Formula & Symmetry & Method & Mean atomic volume [Å³ per atom] \\
\hline
Fe9Co7 & Pm-3m & GGA-PBEsol & 11.0 \\